[r2SCAN on HSE06 geometries] rutile germanium dioxide, Ga_Ge–Si_Ge, charge 0, spin 1/2, about Cs symmetry, nucleus: O with 1 Si at 1.84 Å, 1 Ge at 2.05 Å and 1 Ga at 2.08 Å, with the most spin (remark: in a test radical the isotropic part was over 25% off the all-electron value): ¹⁷O Fermi contact term = -60.4 MHz, ¹⁷O dipolar hyperfine coupling T (A∥ = a_iso + 2T) = -76.1 MHz
[DD-PBE0 on HSE06 geometries] rutile tin dioxide, Ga_Sn–N_O, charge -1, spin 1/2, about C2v symmetry, nucleus: O with 2 Sn at 2.03 to 2.04 Å and 1 Ga at 2.04 Å, 2.85 Å from the atom with the most spin, mean of 4 alike: ¹⁷O Fermi contact term = -1.33 MHz, ¹⁷O dipolar hyperfine coupling T (A∥ = a_iso + 2T) = -1.82 MHz, ¹⁷O NQCC = 6.39 MHz, atomic spin population (Voronoi partitioning) = 0.008 electrons
[HSE06] ordered Hf0.5Zr0.5O2 in Pc, monoclinic, Mg_Hf–N_O, polar orthorhombic phase, Hf and Zr in alternate (001) planes, charge +2, spin 1/2, on the O site with 2 Hf and 1 Zr at a mean 2.11 Å, about C1 symmetry, nucleus: O with 1 N at 1.34 Å, 1 Mg at 2.09 Å, 1 Zr at 2.39 Å and 1 Hf at 2.89 Å, 1.34 Å from the atom with the most spin: ¹⁷O Fermi contact term = -22.4 MHz, ¹⁷O dipolar hyperfine coupling T (A∥ = a_iso + 2T) = -36.7 MHz, ¹⁷O NQCC = -12.3 MHz, electric field gradient asymmetry parameter = 0.38, atomic spin population (Voronoi partitioning) = 0.197 electrons, N_s↑ − N_s↓ in the atom's PAW sphere = 0.004 electrons
[DD-PBE0 on HSE06 geometries] cubic Y2O3 in Ia-3, Hf on Y's site, charge 0, spin 1/2, on the Y site with 6 O at a mean 2.28 Å, about C1 symmetry, nucleus: O with 4 Y at 2.22 to 2.29 Å, 2.24 Å from the atom with the most spin: ¹⁷O Fermi contact term = -15.7 MHz, ¹⁷O dipolar hyperfine coupling T (A∥ = a_iso + 2T) = -3.67 MHz, ¹⁷O NQCC = -0.86 MHz, atomic spin population (Voronoi partitioning) = 0.067 electrons
[PBEsol on HSE06 geometries] monoclinic HfO2 in P21/c, C on O's site next to Lu on Hf's site, charge +2, spin 1/2, on the O site with 3 Hf at a mean 2.08 Å, about C1 symmetry, nucleus: O with 1 C at 1.37 Å, 1 Hf at 2.13 Å and 1 Lu at 2.28 Å, 1.37 Å from the atom with the most spin: ¹⁷O Fermi contact term = -5.84 MHz, ¹⁷O dipolar hyperfine coupling T (A∥ = a_iso + 2T) = -20.9 MHz, ¹⁷O NQCC = -7.07 MHz, atomic spin population (Voronoi partitioning) = 0.128 electrons
[r2SCAN on HSE06 geometries] α-alumina, Ir_Al defect, charge +2, spin 1, about C1 symmetry, nucleus: O with 3 Al at 1.88 to 2.04 Å and 1 Ir at 1.95 Å, 1.95 Å from the atom with the most spin (remark: in a test radical the isotropic part was over 25% off the all-electron value): ¹⁷O Fermi contact term = -7.16 MHz, ¹⁷O dipolar hyperfine coupling T (A∥ = a_iso + 2T) = -7.73 MHz
[r2SCAN on HSE06 geometries] beta-gallium oxide, S_O–S_O, charge +1, spin 1/2, on the O site with 3 Ga at a mean 1.91 Å and the O site with 3 Ga at a mean 1.91 Å, about Ci symmetry, nucleus: O with 4 Ga at 1.87 to 2.12 Å, 2.88 Å from the atom with the most spin, mean of 2 alike (remark: this charge is never the stable one; in a test radical the isotropic part was over 25% off the all-electron value): ¹⁷O Fermi contact term = -10.6 MHz, ¹⁷O dipolar hyperfine coupling T (A∥ = a_iso + 2T) = -2.82 MHz
[DD-PBE0 on HSE06 geometries] B4 zinc oxide, Pd_Zn defect, charge +1, spin 3/2, about C3v symmetry, nucleus: O with 3 Zn at 2.01 to 2.02 Å and 1 Pd at 2.03 Å, 2.03 Å from the atom with the most spin, mean of 3 alike: ¹⁷O Fermi contact term = -21.9 MHz, ¹⁷O dipolar hyperfine coupling T (A∥ = a_iso + 2T) = -11.5 MHz, ¹⁷O NQCC = -3.66 MHz, atomic spin population (Voronoi partitioning) = 0.301 electrons
[HSE06] wurtzite AlN in P63mc, O on N's site next to Sc on Al's site, charge 0, spin 1/2, about C1 symmetry, nucleus: O with 3 Al at 1.84 to 1.96 Å and 1 Sc at 2.14 Å, part of the defect, 2.14 Å from the atom with the most spin: ¹⁷O Fermi contact term = -63.1 MHz, ¹⁷O dipolar hyperfine coupling T (A∥ = a_iso + 2T) = -7.25 MHz, ¹⁷O NQCC = 2.14 MHz, electric field gradient asymmetry parameter = 0.66, atomic spin population (Voronoi partitioning) = 0.070 electrons, N_s↑ − N_s↓ in the atom's PAW sphere = 0.007 electrons
[DD-PBE0 on HSE06 geometries] rock-salt magnesium oxide, N_O–Vac_Mg, charge 0, spin 1/2, about Cs symmetry, nucleus: O with 1 N at 1.42 Å and 3 Mg at 1.99 to 2.29 Å, 1.42 Å from the atom with the most spin (remark: this charge is never the stable one): ¹⁷O Fermi contact term = -25.1 MHz, ¹⁷O dipolar hyperfine coupling T (A∥ = a_iso + 2T) = -34.6 MHz, ¹⁷O NQCC = -13.1 MHz, atomic spin population (Voronoi partitioning) = 0.186 electrons
[PBEsol on HSE06 geometries] m-zirconia, S_O defect, charge +1, spin 1/2, on the O site with 3 Zr at a mean 2.09 Å, about C1 symmetry, nucleus: O with 3 Zr at 2.08 to 2.16 Å, 2.6 Å from the atom with the most spin (remark: this charge is never the stable one): ¹⁷O Fermi contact term = -4.60 MHz, ¹⁷O dipolar hyperfine coupling T (A∥ = a_iso + 2T) = -5.17 MHz, ¹⁷O NQCC = -1.06 MHz, atomic spin population (Voronoi partitioning) = 0.033 electrons
[HSE06] quartz (silica) in P3_221, trigonal, Ga_Si–S_O, charge +2, spin 1/2, about C1 symmetry, nucleus: O with 2 Si at 1.59 to 1.63 Å, 3.85 Å from the atom with the most spin: ¹⁷O Fermi contact term = -3.06 MHz, ¹⁷O dipolar hyperfine coupling T (A∥ = a_iso + 2T) = -0.68 MHz, ¹⁷O NQCC = -5.70 MHz, electric field gradient asymmetry parameter = 0.21, atomic spin population (Voronoi partitioning) = 0.003 electrons, net p-electron spin within the atom's projector augmented-wave sphere = 0.002 electrons
[r2SCAN on HSE06 geometries] tetragonal strontium titanate, Zn_Ti defect, charge -1, spin 1/2, about C1 symmetry, nucleus: O with 1 Ti at 1.96 Å, 1 Zn at 2.15 Å and 3 Sr at 2.51 to 3.01 Å, with the most spin (remark: this charge is never the stable one; some of the distortion may be the host's own; in a test radical the isotropic part was over 25% off the all-electron value): ¹⁷O Fermi contact term = -60.1 MHz, ¹⁷O dipolar hyperfine coupling T (A∥ = a_iso + 2T) = -72.4 MHz